DFT results

We ran DFT-LDA on a nanosheet of orthorhombic TlCrO2Cl2 (space group Pmm2) (1 layer) and found that its formation energy per atom is -1.25 eV atom⁻¹.
We ran HSE06 hybrid DFT on cubic Ca4H3F5 (space group P-43m) and found that its formation energy per atom is -2.77 eV atom⁻¹.
We ran PET-OMAD-S (machine-learned potential) on orthorhombic TlIn3Cu2Cl4Br4 (space group Amm2) and found that its formation energy per atom is -0.68 eV atom⁻¹.
When triclinic SrAgAuSiTe3Se (space group P1) is calculated with PBEsol+D3(BJ) (remark: doubtful: it includes the strain energy of another functional's geometry), the formation energy per atom is -0.39 eV atom⁻¹.
We ran mBEEF on monoclinic Ta2Mo2C3 (space group C2/m) (remark: doubtful: it includes the strain energy of another functional's geometry) and found that its formation energy per atom is -0.33 eV atom⁻¹.
When monoclinic ZrO (space group C2/m) is calculated with DFT (PBEsol), the formation energy per atom is -2.64 eV atom⁻¹.
When orthorhombic YLuCl3F3 (space group Fmm2) is calculated with DFT (PBEsol), the formation energy per atom is -3.15 eV atom⁻¹.
We ran DFT-LDA on triclinic ordered ReS1.5Se0.5 (space group P-1) (remark: doubtful: it includes the strain energy of another functional's geometry) and found that its formation energy per atom is -0.67 eV atom⁻¹.